Computed values

Calculations on Ag_{Si} in low quartz (silicon(IV) oxide) (charge -2, spin 1/2, about C2 symmetry, nucleus: O with 1 Si at 1.56 Å and 1 Ag at 1.99 Å, 1.99 Å from the atom with the most spin, mean of 2 alike) with PBEsol on HSE06 geometries yield an isotropic ¹⁷O hyperfine coupling a of -26.2 MHz, an axial ¹⁷O hyperfine coupling b (A∥ = a + 2b) of -18.4 MHz and a net spin on the atom (in its Voronoi cell) of 0.117 electrons.